Formula	Symmetry	Theory	Result
rhombohedral CmBr2F	R3m	r2SCAN+rVV10	occupation n_2p per F atom 5.5; centroid of the occupied F 2p PDOS (E_VBM = 0) -4.93 eV
trigonal TmSrCsBr6	P312	r2SCAN+rVV10	volume 41.3 Å^3/atom
orthorhombic V3La5O7Se6	Pmmn	DFT-HSE06	CBM effective mass 20.00 m_0
monoclinic V2HfSe6	C2/m	r2SCAN+rVV10	Bader volume averaged over Hf sites 12.7 Å³; Bader volume averaged over V sites 9.9 Å³; Bader volume averaged over Se sites 28.5 Å³
monoclinic ZnCuY	C2/m	DFT-r2SCAN	calculated band gap Eg 0.00 eV
tetragonal Au5Y4Ba	P4/mmm	DFT-r2SCAN	interband contribution to ε2 at 3 eV 7.8; interband contribution to ε2 at 5 eV 6.3
monoclinic C13H10FNO4S	Pc	r2SCAN+rVV10	n-type DOS effective mass 4.0 m_0; effective density of states in the conduction band at 300 K 2e+20 cm^-3; ΔE to next CB 0.00 eV; effective mass of holes 4.2 m_0; valence-band density-of-states effective mass 9.2 m_0; valence-band effective DOS at 300 K 7e+20 cm^-3
La5CSe4	I4	r2SCAN+rVV10	C11 158 GPa; C12 45.5 GPa; C13 26.1 GPa; C33 165 GPa; C44 27.1 GPa; C66 43.7 GPa
Y3ZrFe8	R3m	DFT-r2SCAN	volume 16.2 Å^3/atom
rhombohedral Ti3AgS6	R-3	DFT-r2SCAN	nearest-neighbour Ti–S distance 2.42 angstrom; nearest-neighbour Ag–S distance 2.68 angstrom
Li5URh6	Cmmm	DFT-r2SCAN	interband contribution to ε2 at 3 eV 17; interband contribution to ε2 at 5 eV 7.2
orthorhombic PuMnO4	Cmmm	DFT-HSE06	largest magnitude of the magnetisation integrated over one Mn-centred atomic sphere 3.36 μ_B; largest magnitude of the magnetisation integrated over one Pu-centred atomic sphere 2.79 μ_B; largest magnitude of the magnetisation integrated over one O-centred atomic sphere 0.13 μ_B
triclinic C7H11Cl3O	P-1	DFT-r2SCAN	r2SCAN Eg w/o SOC 3.62 eV
La4B4Br5	C2/m	r2SCAN+rVV10	interband contribution to ε2 at 3 eV 3.2; interband contribution to ε2 at 5 eV 3.2
La4SbAs2Te	P2/m	r2SCAN+rVV10	electronic density of states N(EF) with SO coupling 0.29 per eV per atom
RbSi	P-43n	DFT-r2SCAN	C11 28.6 GPa; C12 9.1 GPa; C44 6.6 GPa
orthorhombic AuFrS	Cmcm	r2SCAN+rVV10	average QTAIM charge of Fr 0.82 e; average QTAIM charge of Au -0.06 e; average QTAIM charge of S -0.75 e
orthorhombic In3Ir2Zr2Hf	Amm2	DFT-r2SCAN	spectral reflectance R(λ) at 450 nm 53 %; spectral reflectance R(λ) at 550 nm 59 %; spectral reflectance R(λ) at 633 nm 57 %; spectral reflectance R(λ) at 650 nm 57 %
tetragonal Rh6RuV	P4/mmm	DFT-r2SCAN	Bader volume averaged over V sites 9.2 Å³; Bader volume averaged over Ru sites 13.5 Å³; Bader volume averaged over Rh sites 14.4 Å³
tetragonal CaBaF4	I41/amd	r2SCAN + SOC	valence-band spin splitting 0.00 meV; spin-splitting parameter α of the valence band 0.00 eV Å; conduction band spin-splitting energy 0.00 meV; spin-splitting strength α in the conduction band 0.00 eV Å
tetragonal ZnAgBaGe2	I-4m2	DFT-r2SCAN	electric field gradient Vzz at Zn -1.92 ×10²¹ V/m²; quadrupole asymmetry parameter for zinc 0.00; magnitude of the Zn quadrupole coupling constant 5.66 MHz; max. NQR freq. (Zn) 1.70 MHz; electric field gradient Vzz at Ge 5.94 ×10²¹ V/m²; quadrupole asymmetry parameter for germanium 0.43
Li12PuN6	R-3	r2SCAN shifted to the HSE06 gap	ordinary index no at 589 nm (E ⊥ c) 2.56; refractive index along the c axis at 589 nm 2.40
orthorhombic Mo6W5Zr	Immm	DFT-r2SCAN	average QTAIM charge of Zr 1.24 e; average QTAIM charge of W -0.14 e; average QTAIM charge of Mo -0.09 e
tetragonal SnMgAg2Te4	I-4	r2SCAN+rVV10	C16 -0.2 GPa